Calculations on VZn3Pt5 in Imm2 with DFT (r2SCAN) (remark: doubtful: the cell and its end members may not have kept one structure) yield an energy of mixing from VZn8 and VPt8 in the I4/mmm structure of -265.1 meV/atom.